DFT results

[r2SCAN+rVV10] Ni2SbSe2 (space group P63/mmc): energy per unit area required to peel a layer from the bulk = 33.0 meV/Å², E_exfoliation = 80 meV per atom, Fermi-level DOS of the isolated layer = 0.38 per eV per atom, monolayer work function = 5.58 eV, layer height h from lowest to highest nucleus = 4.90 Å
[HSE] Cu₂Te₂O₅Cl₂ (space group P4̄), (110) face, terminated by O over Cl, from the bulk band edges: electron affinity = 4.0 eV
[HSE] tetragonal LaVO₄ (space group I4₁/amd), O vacancy (Vac(O)) (remark: further charges may be stable): transition level ε(1+/0) measured from the VBM = 3.61 eV, transition level ε(1+/0) measured down from the CBM = 0.97 eV
[r2SCAN+U] CaFeGe₂O₆ (space group C2/c): magnetization M = 0.0 μB per atom
[r2SCAN+rVV10] Ta₂NiSe₇ (space group C2/m), neutral Se vacancy (V(Se)), 4i site at (0.07, 0, 0.29), Se-rich conditions: E_form = 0.8 eV
[r2SCAN with HSE06 band edges] alpha-La₂WO₆, substitutional Zr on the La site (Zr(La)), Wyck. 2a, frac. coords. 0 0.04 0, most defect-favoring growth limit (remark: further charges may be stable): formation energy for E_F in the middle of the band gap = -0.73 eV
[r2SCAN+U] BaCr₂(P₂O₇)₂ (space group P1̄), (010) face, terminated by a half-occupied layer of Ba over O, from the bulk band edges: electron affinity = 2.7 eV
[r²SCAN] Ba₇Pd(BO₃)₆ (space group R3̄), (112̄0) face, terminated by a half-occupied layer of Ba₂O₂ over Ba, from the bulk band edges: electron affinity = 1.9 eV
[r²SCAN] HfSiGe (space group Cmcm), random solid solution: energy of mixing = 12.8 meV per atom, enthalpic interaction parameter = 0.077 eV per shared site, mass density = 9.09 g/cm^3, excess volume relative to Vegard's law = 0.1 %
[r²SCAN] HfMnGe (space group P6̄2m), (0001) face, terminated by Hf₃Ge over Mn₃Ge₂: E_vac − E_F = 4.0 eV
[RPA+ on r2SCAN's orbitals] BN, Hfᵢ diffusion, zinc-blende, net charge +4 (remark: this method missed its lab check): energy barrier for migration in three dimensions = 4.25 eV
[DD-RSH-CAM] RbAgSe₄ (space group P2₁2₁2₁), substitutional Cl on the Se site (Cl(Se)), crystallographic site 4a located at 0.19, 0.86, 0.1: transition level ε(1+/0) measured from the VBM = 0.65 eV, transition level ε(1+/0) measured down from the CBM = 1.65 eV, transition level ε(0/1−) measured from the VBM = 1.10 eV, transition level ε(0/1−) measured down from the CBM = 1.20 eV
[r²SCAN] WMo3 (space group Cmcm), (110) surface, ending in 2 Mo over WMo: E_vac − E_F = 4.1 eV
[r²SCAN] TaNb₂B₆ (space group P6/mmm), (101̄0) face, terminated by a half-occupied layer of TaNb₂ over 3 B: specific surface energy = 2.7 J/m^2
[r²SCAN] Li₃DySb₂ (space group P3̄m1), (0001) face, terminated by a half-occupied layer of Li over Li and Sb: Li surface-atom displacement along the outward normal, referenced to the slab center = -0.48 Å
[r2SCAN with HSE06 band edges] tetragonal PbTiO3 (space group P4mm), Nb on Ti's site (remark: further charges may be stable): no. of unpaired electrons for defect charge +1 = 0.00, no. of unpaired electrons for defect charge 0 = 1
[r²SCAN] In₂O₃, Hᵢ diffusion, bixbyite, singly positive (remark: this method missed its lab check): energy barrier for migration in three dimensions = 0.81 eV
[r2SCAN with HSE06 band edges] BaAg2S2 (space group P-3m1), Cl on S's site: transition level ε(1+/0) measured from the VBM = 1.95 eV, transition level ε(1+/0) measured down from the CBM = 0.01 eV
[r2SCAN+rVV10 with HSE06 band edges] Ge8Se7S (space group P-1), Ge vacancy, site 2i at 0.33 0.73 0.63: transition level ε(0/1−) measured from the VBM = 0.04 eV, transition level ε(0/1−) measured down from the CBM = 1.37 eV, transition level ε(1−/2−) measured from the VBM = 0.18 eV, transition level ε(1−/2−) measured down from the CBM = 1.23 eV
[HSE] MgV₂O₄ (space group I4₁/a), (110) face, terminated by a half-occupied layer of Mg over V₂O₄, pattern: 1 of 2 that end so, from the bulk band edges: ionisation energy = 5.0 eV
[r2SCAN with HSE06 band edges] pyrite-type PtP₂ (space group Pa3̄), substitutional N on the P site (N(P)), in the growth regime where the defect forms most readily: formation energy for E_F in the middle of the band gap = 2.41 eV
[r²SCAN] Cu₈Ge (space group I4/mmm), Cu–Ge exchange defect, charge: 0: defect formation energy E_form of a closely spaced antisite pair = -0.01 eV
[r2SCAN+rVV10] ZrI₃ (space group P6₃/mcm), (101̄0) face, terminated by I over ZrI: E_vac − E_F = 3.9 eV
[r²SCAN] wurtzite GaN (space group P63mc), As on N's site next to B on Ga's site: binding energy (As(N)• + B(Ga)• ⇌ (As(N)-B(Ga))••, energy cost of separating the pair) = 1.27 eV, binding energy (As(N)• + B(Ga)× ⇌ (As(N)-B(Ga))•, energy cost of separating the pair) = 1.07 eV, binding energy (As(N)× + B(Ga)× ⇌ (As(N)-B(Ga))×, energy cost of separating the pair) = 0.91 eV